N12 gives ScHCl (No. 166) an electronic DOS in a window of about ±0.2 eV centered on the Fermi energy of 0.223 states/eV per atom.